Simulation summary

Within SevenNet-l3i5+D3(BJ) (machine-learned potential), F substituting for O (next to 2 Sb) in TaSbO5 (space group Pm) (1 in 20) (remark: doubtful) is found to have a ΔE_sub of -1.09 eV.

Within r2SCAN meta-GGA, the (100) surface of Hg3SeTe2 (space group I-4m2) (6.8 Å film) is found to have a ⟨d_NN⟩ of 2.727 angstrom, a separation of the film's two opposite outermost atomic planes of 5.088 angstrom and a shortest interatomic distance d_min of 2.637 angstrom.

trigonal GeSi4C4Sn (space group P3m1, trigonal) was studied in r2SCAN meta-GGA, where its unit-cell parameter a equals 3.315 angstrom and its lattice parameter c equals 13.88 angstrom.

Within GGA-PBEsol, a Bi_Si center (site 2 of 2) in monoclinic La2Si2O7 (space group P2_1/m, monoclinic) (25% Bi) is found to have a net spin magnetisation per cell of 1 μ_B and a largest local magnetic moment (spin contribution) of 0.263 μ_B.